Calculated properties

r2SCAN predicts that Ru₃RhAl₄ in #229 has a mass per unit volume of 8.062 g/cm^3, an average nearest-neighbor distance of 2.581 Å, a unit-cell parameter a of 5.960 Å, an avg. distance from Rh to its 8 NNs of 2.581 Å and an avg. distance from Ru to its 8 NNs of 2.581 Å.
optB88-vdW predicts that a (0001)-oriented surface of MoSn₂ in #180 (film 4.9 angstroms in thickness) (remark: doubtful: it includes the strain energy of another functional's geometry) has a surface energy per unit area of 1.2 J m⁻².
PBE predicts that a Sn dopant on an In site (site 3 of 3) in In₃GaO₆ in #146 (1 of 12 replaced) has a unit-cell parameter a of 5.469 Å, a unit-cell edge length c of 14.48 Å, an average nearest-neighbor distance at the 6-coordinate dopant site of 2.141 Å and an atomic volume change ΔΩ/Ω0 of 0.727 %.
PET-OMAD-S (machine-learned potential) predicts that GaSc3B2N6 in Cm has a highest Gamma-point phonon wavenumber of the calculated cell of 1254 cm-1.
HSE06 predicts that a (111)-oriented surface of cubic Ag₂O (film 8.1 angstroms in thickness) has a theoretical band gap Eg of 1.5 eV. Experimentally, bulk Ag2O (Pn-3m) has a band gap of 1.2 eV (approximate value).
r2SCAN gives N substituting for O (site 3 of 3) in huntite-type YFe3B4O12 in R32 (8.33% N) (remark: not the ground state) a net spin magnetic moment per cell of 14 μB and a largest on-site spin moment of 4.195 μB.
AM05 gives a (11-20)-oriented surface of InGa₂AlAs₄ in #160 (film 6.2 angstroms in thickness) a theoretical smallest valence-to-conduction band gap at the same k-point of 0.652 eV.
r²SCAN+rVV10 predicts that a nanosheet of BN in #187 (layer count 1) has an electron affinity of 0.9 eV. As measured, BN (cubic, F-43m) has an electron affinity of -0.3 eV.
vdW-DF-cx predicts that a (010)-oriented surface of Na₂SeO₄ in #70 (film 10.4 angstroms in thickness) (remark: doubtful: it includes the strain energy of another functional's geometry) has a surface energy per unit area of 0.6 J m⁻².
HSEsol gives Pb4TeS3 in Pm-3m (remark: doubtful: it includes the strain energy of another functional's geometry) an enthalpy of mixing ΔH_mix from the Fm-3m end members PbS and PbTe of 79.78 meV/atom.
PBE+D3(BJ) predicts that a sheet of Sn2S3Se in Pm (1 layer) (remark: doubtful) has an electron affinity of 5.3 eV.
rSCAN gives a neutral Mg vacancy in Li₂Mg in #63 (periodic cell with 36 atoms) a D(E) averaged from about 0.4 eV below to about 0.4 eV above EF of 0.460 states/eV per atom.